Computed values

With r2SCAN+rVV10, we obtain for v_Te[0] in 2H-tungsten ditelluride (Te-rich conditions) a formation energy before geometry optimization of 3.32 eV and a total moment difference (final − initial) of 0.0 Bohr magnetons.
With r2SCAN with HSE06 band edges, we obtain for Mg_Nd in neodymium copper sulfide (NdCuS2) in P21/c, No. 14 (remark: 4f levels left out) a (+/−) level relative to the valence band maximum of 0.17 eV and a (+/−) level's depth below the conduction band minimum of 1.89 eV.
With r²SCAN, we obtain for the (100) surface of ScFeSi in Pnma (ending in Sc over Fe) an E_surf of 2.36 J/m^2.
With r²SCAN, we obtain for the (010) surface of IrSbP in P21/c (ending in P over Sb, from the bulk band edges) a conduction band minimum below the vacuum level of 4.39 eV.